Crystal & System & Functional & Remark & Energy of the final state relative to the neutral passivated site alone and a hole at the valence edge of 4H-SiC [eV] \\
\hline
silicon dangling bond back-bonded to three carbon atoms near the interface of Al$_2$O$_3$ with the (0001) face of 4H-SiC & 0.8 Å into the 4H-SiC from interface 1, the Si face, (0001), of 4H-SiC against Al2O3, total charge +1, reaction: Si-H → bare Si + H in a nearby bond & r²SCAN & one path at one site in one model; the end is hardly a minimum; the same calculation in HSE06 missed its lab check & 2.66 \\